Simulation summary

Si2N2O in the amorphous state, reaction Si-N + HCl → Si-Cl + H-N of one molecule with one Si-N bond, at one 1.72 Å bond picked as typical, with the attacked Si bonded to 4 N, and the leaving N to 3 Si at angles of 118° and 128° to the bond, in the product by r2SCAN+rVV10 (remark: a learned potential made the glass; other bonds change too; the molecule splits at another bond first; the attacked bond doesn't fully break) → Si···N separation of the attacked centre and the leaving atom 1.91 Å, d(Si–Cl) between the attacked atom and the Cl from the molecule 2.23 Å, separation between the incoming molecule's Cl and the transferred H 3.86 Å, interatomic distance between the departing N and the migrating H 1.04 Å
Hf2Si2O5N2 in the amorphous state, reaction Si-N + HCl → Si-Cl + H-N of one molecule with one Si-N bond, at one 1.7 Å bond picked for a low transition state, with the attacked Si bonded to 3 O and 1 N, and the leaving N to 2 Si and 2 Hf at angles of 88°, 121° and 142° to the bond, with the molecule beside it, before it reacts by r2SCAN+rVV10 (remark: a learned potential made the glass) → Si···N separation of the attacked centre and the leaving atom 1.71 Å, d(Si–Cl) between the attacked atom and the Cl from the molecule 3.19 Å, separation between the incoming molecule's Cl and the transferred H 1.35 Å, interatomic distance between the departing N and the migrating H 3.70 Å